Computed values

Within r2SCAN+rVV10, a free-standing (100) film of 8 cation layers cut from tetragonal (P42/nmc) Hf0.5Zr0.5O2 (indexed on a 3.6 × 3.6 × 5.2 Å cell, Hf and Zr in alternate planes, with 1 × (O added as a peroxide) on each face per 37 Å² cell) (remark: not checked against measurements; only metastable; rough) is found to have a triplet energy relative to the singlet of 3.9 eV.